Simulation summary

| crystal | system | method | remark | NQCC C_Q for ¹⁷O [MHz] |
|---|---|---|---|---|
| am-InGaZnO4 | O atom (bonded to 2 In, 1 Ga and 1 Zn; 2.92 Å from the defect) at an O vacancy holding one H (charge -1; as H on metal; the missing O was bonded to 2 In and 1 Zn; nearest metals In at 1.9 Å, Zn at 2.2 Å, In at 2.2 Å, Ga at 3.3 Å and Ga at 3.6 Å) | HSE06 on r2SCAN geometries | such values missed their lab check; a learned potential made the glass; it may ionize in a larger cell; metals trap two of the electrons, and in HSE06 such forms are almost never as stable as charge +1; includes a lasting rearrangement of the glass; the sign means little, as η is near 1 | -2.43 |